Computed values

compound  symmetry  method  result
CdAlSbTe  R3m  GW (G0W0 from HSE06)  computed VBM–CBM gap 2.02 eV
pyrochlore O7Sn2Tm2  -  r²SCAN  ΔH_f -2.88 eV/atom